When Zn2CdBeS4 (R3m) is calculated with DFT-r2SCAN, the lattice constant a is 3.788 Å, the lattice constant c is 37.86 Å, the density is 4.029 g/cm³ and the mean distance to the nearest neighbour is 2.272 Å.